Calculated properties

formula; space group; system; theory; remark; result
Sc4Pd2NiZn; No. 166; (11-20) slab, 9.2 Å thick; HSE06; -; computed Eg 0.00 eV
U2SO3Cl4; R3m; -; HSE06+D3(BJ); doubtful: the cell and its end members may not have kept one structure; enthalpy of mixing ΔH_mix from the R-3m end members UO2Cl2 and US2Cl2 10.57 meV/atom
SrIrZn2; R-3m; (11-20) surface, 6.4 Å film; r2SCAN; doubtful: the cell's symmetry or starting geometry may have kept it from a lower structure; work function Φ 3.58 eV
ErTiSi; P4/nmm; -; PBEsol; -; net magnetization 0.89 Bohr magnetons per atom